Computed values

| formula | system | theory | remark | (+2/0) charge transition level above the VBM of amorphous In2O3 [eV] |
|---|---|---|---|---|
| oxygen vacancy near the a-HfO2/a-In2O3 interface | at a depth of 2.0 Å in amorphous HfO2 from interface 1, with 3 Hf and 1 In nearest neighbors | HISS | one site in one model; one charge is only metastable; a lower state of another sort isn't counted; not converged with the cell's size; a lower structure may be missing; the same calculation in HSE06 missed its lab check | 3.77 |